First-principles data

r²SCAN+rVV10 predicts that the band of the O-H stretch of hydrogen-bonded OH2 bonded to Al (the 5th highest in wavenumber of 6 such; one mode per cell) on AlN(0001), with OH on three in four of the top Al atoms and H2O on the rest (1.0 nm² cell) (remark: the slab has an unscreened polarization field; noisy force constants) has a k∥ (Cartesian, interatomic, along the bond) of 25.6 eV/Å².